{"compound": "zinc indium aluminum oxide ZnInAlO4", "space_group": "#63", "system": "(110) facet, outermost layer ZnAl, subsurface O, from the bulk band edges", "method": "DFT (r2SCAN)", "valence band maximum below the vacuum level [eV]": 6.3}